formula  space group  method  result
Pb6TeO6F6  R-3, rhombohedral  r²SCAN  ρ_calc 8.12 g/cm3; ΔE vs. competing phases 54 meV per atom; cohesive energy (E_coh) 4.00 eV atom⁻¹
Lu6IrO12  R-3, rhombohedral  r²SCAN  incompressibility 164 GPa